- TiSiGe (C2/m), +2.4% isotropic strain within the (001) plane: WC density of states N(E) averaged over approximately EF ± 0.4 eV 0.376 states/eV per atom
- Sn4S3Se2Te3 (Pm): vdW-DF2 density of states N(E) averaged over approximately EF ± 0.4 eV 0.308 states/eV per atom
- TaWMoP3 (P-6m2): DFT-PBE density of states N(E) averaged over approximately EF ± 0.4 eV 0.406 states/eV per atom
- Li2AgBi (P4/mmm), P4/mmm-ordered, unlike-pair fraction 67%: vdW-DF-C09 (remark: doubtful) density of states N(E) averaged over approximately EF ± 0.4 eV 0.293 states/eV per atom